Computed values

Task: estimate the DFT-r2SCAN result for monoclinic Zn2Ni4Y2La (C2/m, monoclinic).
Answer: formation energy -0.4 eV per atom